Calculated properties

Compound; System; Functional; Remark; Shortest bond from adsorbate N to surface Ta [Å]
DMATMS/Ta(110) adsorption system with a bare substrate surface; not dissociated, surface concentration 0.81E14 cm-2; vdW-DF2; -; 2.74
1,3-dimethylimidazol-2-ylidene adsorbed on bare θ-TaN(0001), ending in Ta; not dissociated, surface concentration 1.12E14 cm-2; rev-vdW-DF2; the surface is metastable, as it has a lower form; 2.10